Relaxed structures from a DFT study of La on Zr's site next to N on O's site in ZrO2 (P21/c); on the O site with 4 Zr at 2.15 to 2.27 Å

They can include metastable forms, forms that only their symmetry keeps from distorting, and reference structures, such as a clean host or a free molecule. Many lattices were held, and may come from another functional. Learned potentials proposed many of the starting structures, and made any amorphous part.

A supercell with the defect (1 La, 1 N, 95 O and 47 Zr atoms), relaxed in r2SCAN:
144
Lattice="-4.2917 -10.4497 -5.2508 4.2917 -10.4497 5.2508 -11.1685 5.2249 5.2802" pbc="T T T"
Zr -3.423 -10.435 -3.548
O -4.993 -9.14 -2.671
O -4.474 -6.581 -2.514
O -4.533 -11.831 -2.41
O -2.645 -14.806 -1.799
O -7.791 -9.558 -1.821
O -2.613 -9.6 -1.758
O -2.652 -4.388 -1.813
Zr -6.092 -10.665 -1.468
Zr -6.054 -5.453 -1.519
Zr -3.828 -13.312 -1.051
Zr -3.829 -8.077 -1.092
Zr -8.968 -8.044 -1.094
O -2.035 -17.451 -0.804
O -7.273 -12.17 -0.766
O -2.111 -12.183 -0.81
O -7.244 -6.96 -0.798
O -2.103 -6.976 -0.81
O -12.407 -6.947 -0.782
O -5.407 -14.414 -0.082
O -0.25 -14.363 -0.126
O -10.539 -9.166 -0.106
O -5.414 -9.19 -0.075
O -0.237 -9.185 -0.119
O -5.428 -3.972 -0.106
O -0.244 -4.01 -0.095
O -10.583 -3.941 -0.075
O -10.058 -6.488 0.129
O -4.915 -6.51 0.114
O -4.935 -11.73 0.171
O -3.058 -13.959 0.834
O -8.2 -8.722 0.817
O -3.092 -8.717 0.823
O -3.108 -3.556 0.84
O -8.236 -3.476 0.836
O -13.837 -3.361 0.881
Zr -1.263 -18.054 1.126
Zr -6.499 -12.851 1.139
Zr -1.333 -12.845 1.107
Zr -11.628 -7.631 1.11
Zr -6.488 -7.618 1.116
Zr -1.36 -7.622 1.112
Zr -1.392 -2.471 1.132
Zr -6.488 -2.39 1.109
Zr -11.567 -2.333 1.15
Zr 0.909 -15.439 1.511
Zr -9.398 -10.213 1.529
Zr 0.886 -10.223 1.492
Zr -9.411 -5.007 1.541
Zr -4.284 -5.036 1.539
Zr 0.899 -5.02 1.522
Zr -4.223 0.216 1.518
Zr -4.252 -15.463 1.553
Zr -4.252 -10.239 1.55
O -2.53 -16.584 1.826
O -2.542 -11.345 1.83
O -12.771 -6.077 1.839
O -7.676 -6.091 1.811
O -2.546 -6.124 1.842
O -7.667 -0.861 1.822
O -2.524 -0.912 1.845
O -7.711 -11.367 1.876
O -5.811 -14.326 2.543
O -0.68 -14.349 2.5
O -10.967 -9.087 2.528
O -5.834 -9.106 2.538
O -0.794 -9.104 2.491
O -11.019 -3.862 2.527
O -5.837 -3.884 2.516
O -0.676 -3.913 2.539
O -5.809 1.347 2.514
O -0.202 -11.801 2.732
O -10.502 -11.695 2.72
O -0.197 -6.565 2.746
O -5.335 -1.344 2.738
O -5.337 -17.017 2.761
O -5.357 -11.785 2.788
O -10.475 -6.561 2.762
O -5.357 -6.578 2.752
O -10.488 -1.338 2.755
O 1.489 -9.48 3.316
O -8.633 -9.568 3.447
O -8.669 -4.35 3.445
O -3.492 -14.804 3.462
O -8.592 -14.747 3.45
O -3.51 -9.584 3.471
O -3.5 -4.35 3.452
O -8.629 0.903 3.454
Zr -6.922 -15.891 3.75
Zr -1.756 -10.657 3.728
Zr -6.93 -5.441 3.74
Zr -1.779 -5.442 3.741
Zr -6.901 -0.206 3.723
Zr -12.08 -10.643 3.762
Zr -6.89 -10.627 3.752
Zr -12.042 -5.456 3.781
Zr -12.088 -0.228 3.766
Zr -9.723 -13.134 4.002
Zr -4.671 -13.282 4.171
Zr 0.457 -13.302 4.159
Zr -9.821 -8.053 4.169
Zr -4.678 -8.048 4.169
Zr 0.451 -8.02 4.153
Zr -9.836 -2.828 4.175
Zr -4.688 -2.837 4.153
Zr -9.851 2.391 4.188
O -2.954 -12.186 4.449
O -8.089 -6.975 4.437
O -8.114 -1.71 4.43
O 2.168 -12.34 4.5
O -8.025 -12.172 4.519
O -2.947 -6.964 4.459
O -6.256 -3.951 5.121
O -6.238 -9.173 5.17
O -1.069 -9.167 5.162
N -10.808 -14.259 5.419
O -5.752 -11.709 5.429
O -0.622 -11.717 5.367
O -10.914 -11.625 5.351
O -10.942 -6.504 5.375
O -5.77 -6.48 5.361
O -0.616 -6.487 5.39
O -10.93 -1.294 5.395
O -5.773 -1.252 5.36
O -10.889 3.798 5.562
O 1.382 -8.831 5.989
O -9.053 -3.498 6.044
O -9.056 -8.744 6.07
O -3.914 -8.697 6.085
O -3.916 -3.503 6.061
O -9.044 1.699 6.093
Zr -7.357 -2.359 6.328
Zr -7.348 -7.59 6.393
Zr -2.191 -7.613 6.375
Zr -5.096 -10.192 6.814
Zr -5.099 -5.016 6.774
O -8.585 -6.129 7.006
O -8.543 -11.37 7.096
O -3.355 -6.083 7.079
O -8.557 -0.895 7.104
O -6.564 -3.746 7.704
O -6.707 -9.121 7.805
O -6.102 -6.614 7.965
La -7.77 -5.297 9.14

A supercell with the defect (1 La, 1 N, 191 O and 95 Zr atoms), relaxed in r2SCAN:
288
Lattice="12.0302 0 -10.5408 -14.5985 -5.2249 -5.2313 -8.5834 10.4497 -10.5017" pbc="T T T"
Zr -10.242 5.448 -24.741
O -6.669 6.567 -23.772
O -11.342 3.882 -23.52
O -9.491 6.089 -22.825
O -4.34 6.094 -22.835
Zr -12.918 5.011 -22.537
Zr -7.763 4.998 -22.549
Zr -5.528 7.62 -22.131
O -8.947 3.481 -21.833
O -1.945 6.492 -21.153
O -7.107 1.261 -21.101
O -7.1 6.486 -21.144
O -6.616 3.947 -20.917
O -11.772 3.952 -20.892
O -1.461 9.179 -20.927
O -9.924 1.735 -20.195
O -4.782 1.753 -20.186
O -9.921 6.958 -20.201
O -4.781 6.976 -20.209
O 0.383 6.97 -20.218
Zr -13.349 2.83 -19.909
Zr -8.19 2.824 -19.912
Zr -3.042 2.831 -19.928
Zr -3.039 8.052 -19.935
Zr 2.112 8.057 -19.928
Zr -5.959 0.213 -19.48
Zr -11.104 5.443 -19.494
Zr -5.958 5.439 -19.508
Zr -0.798 5.44 -19.515
Zr -16.266 5.467 -19.5
O -14.565 4.318 -19.169
O -9.382 4.346 -19.208
O -4.212 4.37 -19.245
O 0.932 9.581 -19.228
O -7.537 1.345 -18.489
O -2.385 1.348 -18.512
O -12.689 6.566 -18.505
O -7.537 6.565 -18.517
O -2.371 6.566 -18.536
O 2.789 6.57 -18.531
O -7.055 -1.345 -18.26
O -12.21 3.889 -18.259
O -7.048 3.88 -18.288
O -1.889 3.881 -18.305
O -17.366 3.979 -18.306
O -1.891 9.103 -18.305
O -5.215 0.849 -17.564
O -10.366 0.866 -17.557
O -0.057 0.874 -17.583
O -15.504 6.106 -17.568
O -10.365 6.094 -17.569
O -5.209 6.089 -17.592
O -0.04 6.1 -17.602
O 5.1 6.105 -17.604
Zr -8.625 -0.215 -17.275
Zr -3.471 -0.214 -17.288
Zr -18.945 5.035 -17.268
Zr -13.754 5.046 -17.29
Zr -8.633 4.996 -17.295
Zr -3.471 5.005 -17.312
Zr 1.689 5.003 -17.312
Zr -11.547 2.386 -16.86
Zr -6.384 2.392 -16.862
Zr -1.242 2.402 -16.876
Zr -11.537 7.628 -16.865
Zr -6.391 7.612 -16.887
Zr -1.229 7.615 -16.895
Zr 3.913 7.623 -16.88
O -4.648 -1.752 -16.592
O -9.834 3.484 -16.58
O -4.637 3.454 -16.63
O 0.501 3.485 -16.604
O -4.656 8.716 -16.63
O 0.499 8.722 -16.593
O -14.88 3.496 -16.517
O -2.811 -3.954 -15.881
O -13.16 1.28 -15.851
O -7.975 1.264 -15.869
O -2.808 1.27 -15.881
O 2.337 1.271 -15.889
O -13.114 6.498 -15.871
O -7.971 6.494 -15.895
O -2.801 6.498 -15.928
O 2.344 6.493 -15.898
O -2.329 -1.264 -15.653
O -7.513 3.94 -15.675
O -2.326 3.968 -15.69
O 2.828 3.957 -15.67
O -17.774 4.06 -15.67
O -7.48 9.183 -15.655
O -2.322 9.195 -15.686
O -7.482 -1.273 -15.64
O -12.617 3.961 -15.601
O -0.485 1.752 -14.955
O -5.626 6.971 -14.987
O -0.464 6.959 -14.986
O -5.634 -3.485 -14.944
O -0.484 -3.479 -14.949
O -10.813 1.74 -14.936
O -5.639 1.733 -14.948
O 4.66 1.743 -14.95
O -16.396 1.871 -14.886
O -15.936 6.96 -14.931
O -10.806 6.991 -14.941
Zr -9.061 -2.392 -14.655
Zr -3.902 -2.392 -14.664
Zr 1.247 -2.383 -14.675
Zr -9.065 2.823 -14.657
Zr 1.252 2.83 -14.678
Zr 6.396 2.829 -14.664
Zr -3.908 2.857 -14.659
Zr -9.064 8.066 -14.658
Zr -3.916 8.091 -14.722
Zr -19.286 2.847 -14.615
Zr -14.142 2.89 -14.625
Zr 3.486 0.218 -14.252
Zr -6.844 5.447 -14.281
Zr -1.652 5.435 -14.275
Zr 3.486 5.44 -14.255
Zr -11.985 0.213 -14.227
Zr -6.819 0.219 -14.235
Zr -1.678 0.234 -14.242
Zr -17.128 5.466 -14.227
Zr -11.948 5.468 -14.216
O -5.127 4.349 -14.063
O -10.249 -0.866 -13.954
O -5.089 -0.88 -13.963
O 0.062 -0.858 -13.969
O 0.096 4.373 -13.98
O 5.221 4.36 -13.968
O -5.104 9.585 -13.962
O -20.538 4.34 -13.933
O -15.392 4.335 -13.938
O -10.245 4.351 -13.944
O -3.236 -3.881 -13.253
O -8.416 1.333 -13.251
O 1.912 1.344 -13.263
O 7.062 1.342 -13.261
O -8.519 6.587 -13.275
O 1.921 6.574 -13.264
O -3.119 6.706 -13.344
O -3.268 1.335 -13.243
O -13.586 1.363 -13.241
O -13.548 6.568 -13.237
O -2.657 3.839 -13.084
O -13.046 -1.352 -13.001
O -7.928 -1.352 -13.016
O -2.758 -1.346 -13.027
O 2.391 -1.345 -13.038
O -18.201 3.878 -13.001
O -13.059 3.883 -13.018
O -7.922 3.872 -13.03
O 2.405 3.878 -13.038
O -7.911 9.124 -13.017
O -6.266 6.156 -12.426
O -6.068 -4.352 -12.323
O -6.101 0.819 -12.307
O -11.249 0.861 -12.306
O -0.921 0.873 -12.323
O 4.238 0.862 -12.326
O 9.383 0.862 -12.332
O -11.227 6.085 -12.292
O -0.861 6.142 -12.343
O -16.352 0.833 -12.226
Zr 0.811 -0.215 -12.051
Zr 5.973 -0.22 -12.051
Zr 0.818 5 -12.051
Zr -14.598 -0.225 -11.982
Zr -9.496 -0.219 -12.029
Zr -4.337 -0.222 -12.038
Zr -14.646 5.008 -12.013
Zr -9.464 5.019 -12.033
La -4.327 5.155 -11.908
Zr -1.984 7.763 -11.795
Zr -7.25 -2.827 -11.614
Zr -2.097 -2.831 -11.618
Zr -17.557 2.378 -11.575
Zr -12.389 2.403 -11.585
Zr -7.264 2.372 -11.599
Zr -2.113 2.393 -11.611
Zr 3.063 2.394 -11.631
Zr 8.208 2.397 -11.625
Zr -12.399 7.619 -11.595
Zr -7.269 7.655 -11.61
O 4.794 -1.751 -11.356
O -10.676 -1.742 -11.317
O -5.515 -1.749 -11.324
O -0.362 -1.745 -11.341
O -5.539 3.317 -11.273
O -15.818 3.469 -11.318
O -10.662 3.485 -11.32
O -0.362 3.481 -11.336
O 4.795 3.477 -11.348
O -5.448 8.65 -11.338
O -10.658 8.701 -11.317
O -3.668 -3.964 -10.626
O -8.828 -3.949 -10.623
O -3.67 1.216 -10.605
O -13.965 1.269 -10.595
O -8.861 1.254 -10.608
O 1.486 1.269 -10.638
O 6.632 1.265 -10.638
O -8.789 6.508 -10.596
O -13.488 -1.269 -10.369
O -8.348 -1.279 -10.386
O -3.179 -1.292 -10.395
O 1.965 -1.269 -10.415
O -13.494 3.959 -10.39
O -8.335 3.961 -10.387
O 1.972 3.959 -10.412
N -3.063 6.648 -10.367
O -8.339 9.191 -10.369
O -3.144 3.806 -10.233
O -6.348 6.867 -9.757
O -11.655 -3.484 -9.673
O -6.483 -3.492 -9.701
O -1.311 1.715 -9.69
O 3.804 1.748 -9.704
O -11.65 1.753 -9.669
O -6.55 1.691 -9.646
Zr -15.067 -2.39 -9.38
Zr -9.929 -2.39 -9.398
Zr -4.762 -2.388 -9.41
Zr 0.393 -2.398 -9.422
Zr -9.906 2.833 -9.394
Zr -4.815 2.753 -9.379
Zr 0.407 2.809 -9.428
Zr -12.83 0.227 -8.955
Zr -7.712 0.19 -8.959
Zr -2.518 0.206 -8.986
Zr 2.632 0.214 -9.004
Zr 7.781 0.218 -9.011
Zr -7.651 5.445 -8.983
Zr -2.549 5.239 -8.807
O -16.248 -0.867 -8.68
O -11.101 -0.864 -8.684
O -5.964 -0.896 -8.678
O -0.79 -0.886 -8.703
O 4.372 -0.859 -8.739
O -5.933 4.334 -8.677
O -11.092 4.357 -8.691
O -0.721 4.393 -8.714
O -9.256 -3.861 -7.992
O -9.267 1.344 -7.973
O -4.099 1.309 -7.971
O 1.057 1.336 -8.006
O 6.206 1.341 -8.019
O -4.121 6.544 -7.924
O -3.621 -1.352 -7.769
O 1.54 -1.346 -7.788
O -8.761 3.88 -7.76
O -13.924 -1.339 -7.744
O -8.788 -1.344 -7.746
O -3.658 3.84 -7.672
O -1.769 0.861 -7.058
O 3.386 0.872 -7.083
O -12.103 -4.36 -7.032
O -6.939 0.856 -7.031
Zr -10.357 -0.212 -6.755
Zr -5.203 -0.227 -6.77
Zr -0.033 -0.223 -6.788
Zr 5.125 -0.21 -6.817
Zr -5.222 5.008 -6.729
Zr 2.2 2.383 -6.367
Zr -13.275 -2.821 -6.329
Zr -8.115 -2.824 -6.349
Zr -8.118 2.388 -6.341
Zr -2.954 2.357 -6.313
O -11.543 -1.733 -6.051
O -6.382 -1.745 -6.054
O -1.227 -1.739 -6.085
O -1.215 3.468 -6.083
O -6.394 3.478 -6.043
O -9.701 -3.906 -5.363
O 0.618 1.268 -5.374
O -4.541 1.258 -5.343
O -9.205 -1.257 -5.124
O -4.051 -1.269 -5.137
O -4.063 3.948 -5.098
O -2.205 1.739 -4.413
Zr -5.623 -2.391 -4.142
Zr -3.399 0.211 -3.712
Zr 1.751 0.22 -3.738
O -6.807 -0.873 -3.433
O -1.658 -0.86 -3.441
O 0.18 1.353 -2.74
O -4.477 -1.346 -2.507
Zr -0.912 -0.208 -1.517

A supercell with the defect (1 N, 191 O and 96 Zr atoms, charge -1), relaxed in r2SCAN:
288
Lattice="12.0302 0 -10.5408 -14.5985 -5.2249 -5.2313 -8.5834 10.4497 -10.5017" pbc="T T T"
Zr -10.236 5.438 -24.732
O -6.659 6.57 -23.775
O -11.359 3.881 -23.531
O -4.327 6.11 -22.86
O -9.494 6.112 -22.833
Zr -12.918 5.006 -22.537
Zr -7.731 4.985 -22.52
Zr -5.524 7.615 -22.133
O -9.02 3.525 -21.83
O -1.944 6.492 -21.151
O -7.115 6.552 -21.151
O -7.108 1.234 -21.131
O -11.788 3.956 -20.893
N -6.629 3.957 -20.933
O -1.467 9.179 -20.918
O -9.923 1.707 -20.231
O -4.747 1.71 -20.215
O -4.76 6.946 -20.234
O -9.922 6.96 -20.202
O 0.384 6.959 -20.223
Zr -13.35 2.83 -19.908
Zr -3.043 2.83 -19.929
Zr -8.161 2.861 -19.941
Zr -3.052 8.049 -19.931
Zr 2.113 8.058 -19.935
Zr -5.955 0.222 -19.503
Zr -16.264 5.444 -19.483
Zr -11.104 5.44 -19.488
Zr -5.982 5.411 -19.539
Zr -0.805 5.441 -19.509
O -9.4 4.336 -19.18
O -4.216 4.342 -19.208
O -14.537 4.35 -19.195
O 0.917 9.571 -19.225
O -7.517 1.344 -18.503
O -2.374 1.34 -18.516
O -12.688 6.568 -18.5
O -7.542 6.563 -18.512
O -2.376 6.568 -18.52
O 2.773 6.563 -18.532
O -7.048 -1.346 -18.275
O -17.356 3.88 -18.268
O -12.21 3.881 -18.263
O -1.888 3.879 -18.285
O -1.902 9.106 -18.288
O -7.057 3.887 -18.248
O -10.348 0.884 -17.576
O -5.192 0.879 -17.581
O -0.047 0.874 -17.589
O -15.51 6.101 -17.566
O -10.359 6.107 -17.57
O -5.197 6.101 -17.571
O -0.048 6.101 -17.593
O 5.111 6.105 -17.618
Zr -8.619 -0.213 -17.292
Zr -3.47 -0.22 -17.296
Zr -18.93 5.005 -17.274
Zr -13.778 5.006 -17.278
Zr -8.627 5.003 -17.285
Zr -3.482 5.006 -17.304
Zr 1.682 5.007 -17.307
Zr -11.539 2.394 -16.858
Zr -6.39 2.393 -16.87
Zr -1.235 2.395 -16.879
Zr -11.542 7.618 -16.86
Zr -6.383 7.603 -16.879
Zr -1.237 7.618 -16.882
Zr 3.918 7.614 -16.883
O -4.657 -1.738 -16.579
O -14.965 3.489 -16.567
O -9.82 3.495 -16.557
O -4.66 3.488 -16.576
O 0.497 3.487 -16.594
O -4.659 8.714 -16.583
O 0.487 8.716 -16.594
O -2.807 -3.957 -15.885
O -13.115 1.269 -15.87
O -7.964 1.27 -15.874
O -2.807 1.268 -15.886
O 2.344 1.268 -15.897
O -13.115 6.494 -15.869
O -7.961 6.494 -15.877
O -2.809 6.495 -15.888
O 2.323 6.493 -15.897
O -2.325 -1.271 -15.655
O -17.784 3.958 -15.65
O -2.328 3.955 -15.655
O 2.828 3.956 -15.667
O -2.328 9.182 -15.661
O -7.478 -1.267 -15.647
O -12.636 3.957 -15.636
O -7.484 3.954 -15.636
O -7.482 9.181 -15.648
O -0.471 -3.497 -14.966
O -0.478 1.738 -14.959
O 4.676 1.732 -14.973
O -0.483 6.963 -14.963
O -5.636 -3.487 -14.947
O -15.933 1.735 -14.941
O -10.786 1.734 -14.939
O -5.631 1.733 -14.948
O -15.933 6.962 -14.942
O -10.785 6.961 -14.941
O -5.632 6.961 -14.949
Zr -9.056 -2.391 -14.658
Zr -3.9 -2.397 -14.663
Zr 1.253 -2.397 -14.673
Zr -9.057 2.832 -14.652
Zr -3.903 2.832 -14.666
Zr 1.252 2.834 -14.676
Zr 6.406 2.832 -14.684
Zr -9.053 8.057 -14.658
Zr -3.903 8.055 -14.671
Zr -19.36 2.834 -14.642
Zr -14.209 2.833 -14.647
Zr 3.487 0.219 -14.257
Zr -1.667 5.444 -14.252
Zr 3.497 5.454 -14.265
Zr -11.974 0.218 -14.226
Zr -6.816 0.219 -14.237
Zr -1.665 0.219 -14.247
Zr -17.126 5.441 -14.227
Zr -11.971 5.445 -14.228
Zr -6.817 5.444 -14.238
O -5.088 -0.876 -13.953
O 0.063 -0.879 -13.963
O 5.216 4.338 -13.964
O 0.065 4.352 -13.967
O -5.089 9.574 -13.957
O -10.242 -0.875 -13.942
O -20.561 4.323 -13.912
O -10.242 4.35 -13.938
O -5.088 4.347 -13.949
O -15.389 4.351 -13.941
O -3.247 -3.883 -13.258
O -3.241 1.344 -13.256
O 1.914 1.344 -13.268
O 7.069 1.343 -13.276
O -3.241 6.567 -13.257
O 1.916 6.569 -13.267
O -13.544 1.346 -13.24
O -8.393 1.343 -13.244
O -13.542 6.571 -13.241
O -8.393 6.568 -13.248
O -18.202 3.886 -13.051
O -13.067 -1.343 -13.008
O -7.912 -1.344 -13.017
O -2.758 -1.344 -13.027
O 2.393 -1.339 -13.037
O -13.061 3.882 -13.007
O -7.912 3.881 -13.012
O -2.757 3.882 -13.025
O 2.391 3.879 -13.034
O -7.911 9.107 -13.018
O -6.068 -4.351 -12.32
O -16.37 0.872 -12.307
O -11.215 0.875 -12.309
O -6.064 0.873 -12.318
O -0.91 0.881 -12.332
O 4.245 0.88 -12.342
O 9.397 0.874 -12.346
O -11.216 6.101 -12.31
O -6.061 6.101 -12.323
O -0.907 6.102 -12.337
Zr 5.975 -0.219 -12.055
Zr -14.659 -0.208 -12.019
Zr -9.487 -0.219 -12.026
Zr -4.331 -0.221 -12.034
Zr 0.82 -0.217 -12.043
Zr -14.641 5.002 -12.018
Zr -9.486 5.005 -12.024
Zr -4.331 5.006 -12.031
Zr 0.822 5.007 -12.049
Zr -7.25 -2.832 -11.609
Zr -2.088 -2.839 -11.619
Zr -12.403 2.394 -11.597
Zr -7.249 2.393 -11.606
Zr -2.097 2.396 -11.615
Zr 3.059 2.397 -11.629
Zr 8.213 2.394 -11.635
Zr -17.597 2.45 -11.558
Zr -12.403 7.618 -11.596
Zr -7.25 7.617 -11.608
Zr -2.095 7.618 -11.621
O -10.673 -1.738 -11.315
O -5.52 -1.739 -11.326
O -0.376 -1.717 -11.325
O 4.786 -1.726 -11.341
O -15.807 3.482 -11.309
O -10.671 3.487 -11.312
O -5.52 3.487 -11.324
O -0.365 3.49 -11.334
O 4.787 3.494 -11.339
O -10.673 8.714 -11.313
O -5.524 8.719 -11.326
O -8.826 -3.955 -10.618
O -3.672 -3.955 -10.628
O -13.967 1.266 -10.608
O -8.824 1.268 -10.616
O -3.67 1.27 -10.628
O 1.482 1.276 -10.638
O 6.634 1.27 -10.646
O -8.826 6.494 -10.619
O -3.669 6.495 -10.627
O -13.497 -1.271 -10.374
O -8.343 -1.268 -10.387
O -3.194 -1.265 -10.393
O 1.968 -1.254 -10.408
O -13.486 3.955 -10.375
O -8.342 3.954 -10.386
O -3.191 3.958 -10.393
O 1.965 3.958 -10.406
O -8.342 9.178 -10.386
O -11.649 -3.486 -9.68
O -6.496 -3.485 -9.691
O -11.643 1.734 -9.679
O -6.493 1.735 -9.691
O -1.339 1.736 -9.7
O 3.814 1.738 -9.71
O -6.49 6.951 -9.705
Zr -15.07 -2.394 -9.385
Zr -9.919 -2.394 -9.398
Zr -4.761 -2.395 -9.408
Zr 0.398 -2.398 -9.417
Zr -9.917 2.832 -9.394
Zr -4.761 2.833 -9.404
Zr 0.39 2.834 -9.415
Zr -12.834 0.218 -8.969
Zr -7.679 0.219 -8.977
Zr -2.523 0.217 -8.986
Zr 2.625 0.221 -8.998
Zr 7.775 0.216 -9.006
Zr -7.677 5.446 -8.979
Zr -2.526 5.458 -8.969
O -16.258 -0.888 -8.664
O -11.101 -0.874 -8.684
O -5.949 -0.875 -8.696
O -0.798 -0.876 -8.697
O 4.352 -0.878 -8.71
O -11.102 4.348 -8.683
O -5.952 4.342 -8.695
O -0.8 4.347 -8.706
O -9.256 -3.881 -7.99
O -9.254 1.342 -7.986
O -4.101 1.343 -7.996
O 1.05 1.344 -8.007
O 6.201 1.345 -8.017
O -4.114 6.577 -7.99
O -8.772 -1.344 -7.757
O -3.62 -1.344 -7.765
O 1.536 -1.347 -7.778
O -8.773 3.879 -7.756
O -3.621 3.88 -7.763
O -13.922 -1.346 -7.745
O -12.077 -4.349 -7.055
O -6.925 0.876 -7.06
O -1.772 0.874 -7.068
O 3.379 0.877 -7.078
Zr -10.349 -0.22 -6.765
Zr -5.194 -0.218 -6.776
Zr -0.041 -0.223 -6.786
Zr 5.108 -0.221 -6.796
Zr -5.191 5.008 -6.774
Zr -2.959 2.393 -6.354
Zr 2.19 2.397 -6.368
Zr -13.263 -2.835 -6.336
Zr -8.11 -2.831 -6.35
Zr -8.111 2.395 -6.346
O -11.533 -1.739 -6.054
O -6.38 -1.735 -6.066
O -1.231 -1.734 -6.068
O -6.385 3.492 -6.058
O -1.229 3.485 -6.069
O -9.684 -3.956 -5.362
O -4.534 1.264 -5.366
O 0.621 1.268 -5.377
O -9.203 -1.27 -5.126
O -4.051 -1.27 -5.134
O -4.046 3.939 -5.133
O -2.201 1.731 -4.439
Zr -5.626 -2.394 -4.146
Zr -3.387 0.217 -3.725
Zr 1.764 0.218 -3.739
O -6.813 -0.878 -3.431
O -1.657 -0.877 -3.439
O 0.19 1.342 -2.745
O -4.482 -1.343 -2.504
Zr -0.9 -0.22 -1.52
